formula; symmetry; method; magnetisation [T]
barium yttrium uranium oxide (Ba4YU3O12); C2/m, monoclinic; r2SCAN+U; 0.17